Calculated properties

At the MACE-MPA-0 (machine-learned potential) level, LiCo6Ge3Si3 (P-6m2, No. 187) (at 3 GPa) shows a V/N of 12.2 Å^3/atom.
According to PET-MAD-S 1.6 (machine-learned potential), ordered Ga0.75Al0.25N (Cm, No. 8) has a V/N of 11.1 Å^3/atom.
According to SevenNet-l3i5 (machine-learned potential), Ga7Sb2As5 (R3m) has a V/N of 25.3 Å^3/atom.
According to PET-MAD-S 1.6 (machine-learned potential), InAlNSb (Cm, No. 8) (under biaxial strain of -1% in the (010) plane) has a V/N of 19.8 Å^3/atom.